Simulation summary

Formula, Space group, Case, Functional, Remark, Result
"HfO₂:Mg (Pca2₁, 3.12% cation-site substitution, 1.56% of O sites vacant for charge balance)", -, "(111) film at +3% biaxial strain, one quasi-random Hf31MgO63 cell, single domain, axis 1 the long one and 3 along the polarization as counted from fluorite", r2SCAN, not checked against measurements, piezoelectric constant e31 -4.73 C/m²; piezoelectric constant e32 -2.48 C/m²; piezoelectric constant e15 -0.67 C/m²; piezoelectric constant e24 0.48 C/m²
gaseous CF3⁺, -, "singlet, cation of: trifluoromethyl radical", ωB97X-D3(BJ), -, harmonic wavenumber (mode 1 of 6 in ascending order) 590 cm-1; harmonic wavenumber (mode 2 of 6 in ascending order) 590 cm-1; harmonic wavenumber (mode 3 of 6 in ascending order) 806 cm-1; harmonic wavenumber (mode 4 of 6 in ascending order) 1064 cm-1; harmonic wavenumber (mode 5 of 6 in ascending order) 1691 cm-1; harmonic wavenumber (mode 6 of 6 in ascending order) 1692 cm-1
4H polytype of SiC (P6₃mc) with aluminum substituted for 2.78% of its carbon atoms (1.3×10²¹ dopants per cm³), -, "periodic array of neutral dopants, site beside 4 Si (quasi-cubic), at the undoped r2SCAN lattice, site symmetry 3m, no spin-orbit coupling", TASK on r2SCAN geometries, "not checked against measurements; another form is close in energy, and other methods may prefer it; one dopant per cell can't show mixed charge states", number of free carriers per dopant in the host's bands 0.00
"Al/Ta co-substituted rutile TiO₂ (1 Al and 1 Ta per 8 f.u., each replacing one Ti)", -, "lowest arrangement found, (110) film clamped to the lattice of RuO2, space group Cm, the ideal rutile cell's axes a ≤ b, single domain at 0 K and fixed strain", r2SCAN+rVV10 with PBEsol's Born charges and ε∞, "this method missed its lab check; for one orientation of the dopants; seems to include a switch that may be irreversible; the cell is polar, so this may be a frozen ferroelectric's response; undoped rutile TiO2 comes out much too soft", "permittivity between fields of ±1 MV/cm (normal to the film) 186; polarization induced by 1 MV/cm (normal to the film, in the stiffer sense) 8.30 μC/cm²; energy density stored at 1 MV/cm (normal to the film, in the stiffer sense) 4.22 J/cm³"
Ti(CH₂)(CH₃)* dissociation to Ti(CH₃)* and CH₂* on the silicon-terminated (021) surface of C49-phase TiSi₂ (a < c < b setting), -, -, r2SCAN+rVV10//rev-vdW-DF2, this method puts whole depositions too far uphill, reaction energy (each species adsorbed separately) 0.05 eV
Si, Fd3̄m, "ordered alloy with beryllium at a site fraction x = 1/16 on the silicon sublattice, neutral Si15Be cell of symmetry F-43m, in shear on (111) along [11-2], other stresses relaxed", r2SCAN, -, strain energy (at 1.4% shear strain) 0.5 meV/atom; strain energy (at 3.5% shear strain) 2.7 meV/atom; strain energy (at 7% shear strain) 10.7 meV/atom; strain energy (at 10.5% shear strain) 24.3 meV/atom; strain energy (at 14% shear strain) 43.6 meV/atom; strain energy (at 17.5% shear strain) 68.5 meV/atom
CdHfO₃ (ilmenite type), -, stress-free, r2SCAN+rVV10, not checked against measurements; the ilmenite-type cell's phonons weren't tested, energy relative to the perovskite phase 56.4 meV per formula unit
Y on Hf's site in a stack of amorphous HfO2 between Ru(0001) electrodes, -, "2.7 Å from the electrode's outer plane at interface 1, at a site bonded to 5 O + 3 Ru, 10.5×10¹³ per cm²", PBEsol, one site in one model; only its sign was checked against measurements, shift of the electron barrier (positive if the effective work function rises) 0.23 eV